Calculated properties

Crystal	Symmetry	Functional	Result
CaAu4Zn2	I4/mmm	PBEsol	electrical resistivity anisotropy ratio (max/min) 1.02; phonon-limited electrical resistivity at 300 K in the lowest-resistivity direction 13.52 μΩ-cm; line resistivity at 8 nm linewidth and 300 K (square cross-section) 30.2 μΩ-cm; Drude scattering time τ at 300 K 10.7 fs; plasma frequency (PBEsol) 5.79 eV; electron-phonon resistivity at 77 K in the Ziman approximation 2.88 μΩ-cm
LuOs2Si2	I4/mmm	PBEsol	electrical resistivity anisotropy ratio (max/min) 1.25; phonon-limited electrical resistivity at 300 K in the lowest-resistivity direction 15.00 μΩ-cm; line resistivity at 8 nm linewidth and 300 K (square cross-section) 23.7 μΩ-cm; Drude scattering time τ at 300 K 11.6 fs; plasma frequency (PBEsol) 4.94 eV; electron-phonon resistivity at 77 K in the Ziman approximation 3.01 μΩ-cm
Au4SnSb3	Imm2	PBEsol	electrical resistivity anisotropy ratio (max/min) 1.14; phonon-limited electrical resistivity at 300 K in the lowest-resistivity direction 23.03 μΩ-cm; line resistivity at 8 nm linewidth and 300 K (square cross-section) 39.1 μΩ-cm; Drude scattering time τ at 300 K 6.2 fs; plasma frequency (PBEsol) 5.72 eV; electron-phonon resistivity at 77 K in the Ziman approximation 5.46 μΩ-cm
YSn2	Cmcm	PBEsol	electrical resistivity anisotropy ratio (max/min) 1.69; phonon-limited electrical resistivity at 300 K in the lowest-resistivity direction 14.39 μΩ-cm; line resistivity at 8 nm linewidth and 300 K (square cross-section) 28.1 μΩ-cm; Drude scattering time τ at 300 K 10.0 fs; plasma frequency (PBEsol) 5.06 eV; electron-phonon resistivity at 77 K in the Ziman approximation 3.66 μΩ-cm
Ta2MoOs	Fm-3m	PBEsol	electrical resistivity anisotropy ratio (max/min) 1.00; phonon-limited electrical resistivity at 300 K in the lowest-resistivity direction 7.32 μΩ-cm; line resistivity at 8 nm linewidth and 300 K (square cross-section) 26.7 μΩ-cm; Drude scattering time τ at 300 K 31.8 fs; plasma frequency (PBEsol) 4.59 eV; electron-phonon resistivity at 77 K in the Ziman approximation 0.94 μΩ-cm
V4AuAlC2	P-6m2	PBEsol	electrical resistivity anisotropy ratio (max/min) 3.12; phonon-limited electrical resistivity at 300 K in the lowest-resistivity direction 15.29 μΩ-cm; line resistivity at 8 nm linewidth and 300 K (square cross-section) 26.3 μΩ-cm
CeB2	P6/mmm	PBEsol	electrical resistivity anisotropy ratio (max/min) 1.31; phonon-limited electrical resistivity at 300 K in the lowest-resistivity direction 25.41 μΩ-cm; line resistivity at 8 nm linewidth and 300 K (square cross-section) 36.4 μΩ-cm; Drude scattering time τ at 300 K 11.0 fs; plasma frequency (PBEsol) 3.84 eV; electron-phonon resistivity at 77 K in the Ziman approximation 4.90 μΩ-cm